When the La5Ge3 (0001) surface [P63/mcm] (alternative slab cut) is calculated with r²SCAN, the surface energy is 0.80 J/m2. We ran r2SCAN+rVV10 on the (110) surface of TiTc2Sb [Fm-3m] and found that its surface energy is 2.42 J/m2. We ran r²SCAN on the BaCu2Se2 (110) surface [I4/mmm] and found that its surface energy is 0.45 J/m2. When SiC (phase not stated) is measured, the mean surface energy is 2.8 J/m² (ceramic). When the 27R-SiC (11-20) surface [R3m] is calculated with r2SCAN+rVV10, the surface energy is 3.29 J/m2. When the La3InTe6 (110) surface [Cmc21] is calculated with r²SCAN, the surface energy is 0.38 J/m2. When the (100) surface of Ba11Sr4PdO16 [I4/mmm] is calculated with GGA-PBEsol, the surface energy is 0.37 J/m2. When the LiBC4N4 (221) surface [P-43m] is calculated with r²SCAN, the surface energy is 0.29 J/m2. When the (121) surface of Au2GaBO4 [I-4] is calculated with r²SCAN (remark: perhaps lowered by a distortion), the surface energy is 0.18 J/m2. We ran r²SCAN on the La2Pd3Ga2 (111) surface [Cmcm] and found that its surface energy is 1.14 J/m2. When the Nb4CoSi (201) surface [P4/mcc] (spin-paired calculation) is calculated with r²SCAN, the surface energy is 2.71 J/m2. We ran r²SCAN on the Ti2SnO6 (210) surface [Pnnm] and found that its surface energy is 1.16 J/m2. When the (10-10) surface of Co3GaSn2 [P6/mmm] is calculated with r²SCAN, the surface energy is 1.16 J/m2. We ran r²SCAN on the Nb2Zn17 (0001) surface [R-3m] and found that its surface energy is 0.98 J/m2. When the ZrCuSn (010) surface [Pnma] is calculated with r²SCAN, the surface energy is 1.54 J/m2. When the V3C (041) surface [Cmcm] is calculated with r²SCAN, the surface energy is 2.92 J/m2. When the CuC2N3 (110) surface [Cmcm] is calculated with r2SCAN+rVV10, the surface energy is 0.17 J/m2. We ran r²SCAN on the Tc3Fe13 (131) surface [Amm2] and found that its surface energy is 2.72 J/m2. We ran r2SCAN+rVV10 on the (013) surface of ZrSnSe4 [Imm2] and found that its surface energy is 0.30 J/m2. When the FePd8 (411) surface [I4/mmm] is calculated with r²SCAN, the surface energy is 1.73 J/m2. When the KHf2N3 (001) surface [Cmcm] is calculated with r²SCAN, the surface energy is 0.67 J/m2. When the C15 LaAl2 (211) surface is calculated with r2SCAN+rVV10, the surface energy is 1.33 J/m2. When the InSe (0001) surface [P-3m1] is calculated with r2SCAN+rVV10, the surface energy is 0.13 J/m2. We ran r²SCAN on the Fe2Co2Ge (11-20) surface [R-3m] and found that its surface energy is 2.12 J/m2. When the Ni2B (111) surface [I4/mcm] (spin-paired calculation) is calculated with GGA-PBEsol, the surface energy is 2.76 J/m2. When the ordered Mg0.5Cd0.5SnP2 (312) surface [I-4] is calculated with r²SCAN (remark: may be polar), the surface energy is 0.88 J/m2. When the (103) surface of Ag3SnTe4 [I-42m] is calculated with r²SCAN (remark: perhaps lowered by a distortion), the surface energy is 0.31 J/m2. We ran r2SCAN+rVV10 on the Fe3CoGa (112) surface [Cm] and found that its surface energy is 2.42 J/m2. When the BeSiSb2 (001) surface [I-42d] is calculated with r2SCAN+rVV10, the surface energy is 1.08 J/m2. We ran r2SCAN+rVV10 on the Pd7Se4 (100) surface [P21212] and found that its surface energy is 1.18 J/m2. When the ordered As2Te2.5Se0.5 (010) surface [Cm] is calculated with r2SCAN+rVV10, the surface energy is 0.44 J/m2. We ran r²SCAN on the Hf3V2Ga6 (101) surface [Pmmn] and found that its surface energy is 1.77 J/m2. We ran r2SCAN+rVV10 on the Bi2Se (0001) surface [P-3m1] and found that its surface energy is 0.25 J/m2.